With r2SCAN, we obtain for BaMg<sub>8</sub>Zn<sub>4</sub> (I4/mmm) an ε″ (interband, 0.5 eV) of 119, an ε″ (interband, 0.75 eV) of 79, an ε″ (interband, 1 eV) of 58, an ε″ (interband, 1.25 eV) of 51, an ε″ (interband, 1.5 eV) of 42 and an ε″ (interband, 2 eV) of 19.

With r2SCAN, we obtain for VFeIrGa (F-43m) a plasma energy ħω_p of 2.61 eV, a v<sub>F</sub>,rms of 3.06 ×10⁵ m/s and a ρλ of 24.0 ×10⁻¹⁶ Ω m².